First-principles data

Formula	System	Theory	Remark	Energy of the vertical +1 → 0 charge transition level measured from the valence band edge of amorphous ZrO$_{2}$ [eV]	E(q = 0, geometry of q = +1) − E(q = 0, relaxed geometry) [eV]	Energy of the vertical 0 → +1 charge transition level measured from the valence band edge of amorphous ZrO$_{2}$ [eV]	E(q = +1, geometry of q = 0) − E(q = +1, relaxed geometry) [eV]	1D configuration coordinate offset ΔQ, charge states +1/0 [amu^½ Å]
O vacancy in the vicinity of the a-Al$_{2}$O$_{3}$/a-ZrO$_{2}$ interface	0.5 Å into the amorphous Al2O3 from interface 2, at a site bonded to 2 Al + 1 Zr	HSE06	one site in one model; this method missed its lab check; includes rebonding	4.87	1.74	1.71	1.42	9.4